crystal  symmetry  case  functional  remark  result
amorphous indium gallium zinc oxide with an atomic ratio of In:Ga:Zn = 3:1:1  -  O atom (of a hydroxyl; neighbours Zn at 2.12 Å (which has 4 O), In at 2.22 Å (6 O), In at 2.23 Å (5 O); H at 0.975 Å; 0.97 Å from the defect) at interstitial H (charge +1; as a hydroxyl; nearest metals In at 2.5 Å, Zn at 2.6 Å, In at 2.8 Å, In at 2.8 Å and Zn at 2.8 Å), 1 eV broadening applied, energy calibrant: measured ZnO peak  r2SCAN with a full core hole  not checked against measurements; a learned potential made the glass; includes a lasting rearrangement of the glass  O K-edge XAS peak cross-section (1st of 3 peaks) 1.26 Mb; σ_peak (O K-edge, 2nd of 3 peaks) 0.82 Mb; O K-edge absorption cross section at the 3rd of 3 peaks 0.91 Mb
HfO2:Te (Pca2₁, Te on 6.25% of cation sites)  -  zero pressure, single Hf30Te2O64 SQS realization, lowest switching path found with all atoms free to move independently, 32 f.u.  LDA  not checked against measurements  ferroelectric switching barrier 55.2 meV per formula unit
HfO2 (polar orthorhombic Pca2₁) doped with Mg on 3.12% of the cation sublattice and charge-balanced by vacancies on 1.56% of O sites  -  Hf31MgO63 SQS (one configuration), (111) film strained biaxially by +1%, collective polarization reversal, o-t-o path  HSE06 on r2SCAN+rVV10 geometries  the tetragonal structure is distorted  calculated E_gap (at the transition state) 6.0 eV
unsupported 6-cation-layer HfO2 (001) slab cleaved from the tetragonal P42/nmc phase  -  nitrogen incorporated at both surfaces, 1 × (2 N replacing 3 O) per side in each 25 Å² surface cell, axes of the 3.6 × 3.6 × 5.2 Å cell  LDA on r2SCAN+rVV10 geometries  not checked against measurements; the film left that phase as it relaxed, and what it became depends on the search  surface excess energy per unit area, averaged over the top and bottom surfaces and referenced to the crystal and free NH3 and H2O at 0 K 4.907 J m⁻²; energy measured from bulk monoclinic (P21/c) and reservoirs of free NH3 and H2O at 0 K 1412.2 meV per cation; substitution energy relative to the bare film per 3 O replaced with 2 N, with NH3 as reactant and H2O as product (negative if favourable) 5.012 eV; absolute difference in E_vac between the top and bottom surfaces 0.00 eV
gas-phase dissociative electron attachment e⁻ + Mo(NtBu)2Cl → Mo(NtBu)Cl + NtBu⁻  -  -  ωB97M-V//ωB97X-D3(BJ)  not checked against measurements  reaction threshold energy from thermochemistry at 0 K 4.03 eV
reaction ReO2H(g) + e⁻ → Re(O)H⁺(g) + O⁻(g) + e⁻  -  -  r2SCAN-D4//ωB97X-D3(BJ)  not checked against measurements; a ground state's spin is unsure  reaction threshold energy from thermochemistry at 0 K 14.22 eV
low-density amorphous InGaZnO4 (5.53 g/cm³)  -  H atom (of a hydroxyl; nearest O at 0.966 and 2.43 Å; its O has Zn at 1.96 Å (which has 4 O), Zn at 2.10 Å (4 O), Zn at 2.20 Å (5 O)) at interstitial H (charge -1; as a hydroxyl; nearest metals Zn at 2.5 Å, Zn at 2.5 Å, Zn at 2.7 Å, Zn at 3.2 Å and Zn at 3.6 Å)  LAK on r2SCAN geometries  such values missed their lab check, which had only other elements; a learned potential made the glass; it may ionize in a larger cell; metals trap two of the electrons, and in HSE06 such forms are almost never as stable as charge +1; includes a lasting rearrangement of the glass  ²H quadrupole coupling constant C_Q 0.305 MHz; electric-field-gradient (EFG) asymmetry η 0.01
gas-phase dipolar dissociation e⁻ + Mn(O2CH) → Mn⁺ + O2CH⁻ + e⁻  -  -  ωB97M-V//ωB97X-D3(BJ)  not checked against measurements  reaction threshold energy from thermochemistry at 0 K 7.69 eV
Ge(100)-(2×1), with one H on each dimer atom  -  etch step (*Ge)2(*GeH)GeF + HF(g) → (*Ge)(*GeH)GeF2 + *GeH (HF breaking the Ge-Ge back bond), 1.28 nm² cell  r2SCAN+rVV10  not checked against measurements  initial-state adsorption energy E_ad (negative for binding) -0.56 eV; ΔE (separated reactants → product) -0.01 eV
wz-GaN with a cation-site In concentration of 8.33%  -  (0001)-oriented film at -3% biaxial strain, single Ga44In4N48 special quasirandom structure  GGA-PBEsol  not checked against measurements  longitudinal acoustic velocity along c (open circuit) 8.11 km s⁻¹
CrB-type ScSi  Cmcm  r2SCAN structure, axes c < a < b  PBEsol + Boltzmann transport with a constant mean free path  the same calculation in r2SCAN missed its lab check; so anisotropic that a polycrystal's value can lie far from the mean  low-field ordinary Hall constant at 295 K for a field applied along the a direction (positive if hole-like) 0.198 ×10⁻¹⁰ m³/C; low-field Hall coefficient R_0 for H ∥ b at T = 295 K 0.084 ×10⁻¹⁰ m³/C; weak-field ordinary Hall constant at 295 K for a c-axis field (positive if hole-like) 3.47 ×10⁻¹⁰ m³/C; ordinary R_H at 295 K (low-field limit, directional average, negative if electron-like) 1.25 ×10⁻¹⁰ m³/C
Nb  Im-3m  free-standing 0.48 nm thick (111) film, 5 atomic layers  r²SCAN  -  DOS at E_F 0.934 states/(eV atom)